Simulation summary

formula	system	theory	remark	highest stable charge [e]
α-arsenic triselenide	carbon substituting for selenium (C_Se), 4e site, 2-fold As coordination, ⟨d⟩ = 2.41 Å	HSE06	a lower state may be missing; a charge may not be stable; a further charge may be stable	2